Calculated properties

GGA-PBEsol run on Fe2PtPd (space group Pmmm), on the lattice of Fe2PtNi finished: net magnetic moment μ = 1.55 μ_B/atom
DFT-LDA run on BiVS₄ (space group No. 10), uniaxially strained by +1.5% along [010], zero transverse strain finished: maximum local spin moment = 0.002 Bohr magnetons